DFT results

Formula & System & Method & Remark & Average distance from Tl to its nearest neighbors [Å] & Smallest interatomic separation between Tl and its nearest neighbors (NN) [Å] & Longest bond length around Tl [Å] & Tl displacement from the substitutional site [Å] & Supercell magnetic moment per dopant atom [μ_B] & Mean nearest-neighbour distance at the substitution site in the pristine host [Å] \\
\hline
4H-SiC (P63mc) with Tl on 1.56% of the C sites (7.6×10²⁰ cm⁻³) & periodic array of neutral dopants, site beside 4 Si (hexagonal), at the undoped r2SCAN lattice, site symmetry 3m & r²SCAN & not checked against measurements; another form is close in energy, and other methods may prefer it & 2.297 & 2.283 & 2.302 & 0.05 & 0.99 & 1.886 \\